DFT results

At the HISS level, Hf-on-Al substitutional defect near the amorphous HfO2/amorphous Al2O3 heterointerface (layer: amorphous Al2O3, distance from interface 1: 1.1 Å, bonded atoms: 5 O) (remark: one site in one model; shallow levels aren't counted) shows a stable charge with the Fermi level at the VBM of amorphous HfO2 of 1 e and a stable charge with the Fermi level at the CBM of amorphous HfO2 of -1 e.

According to HISS, an O vacancy near the interface of amorphous HfO2 on amorphous SiO2 (model 2) (0.3 Å into the amorphous HfO2 from interface 1) (remark: one site in one model; shallow levels aren't counted; a lower structure may be missing) has a stable charge with the Fermi level at the VBM of amorphous HfO2 of 2 e and a stable charge with the Fermi level at the CBM of amorphous HfO2 of 0.00 e.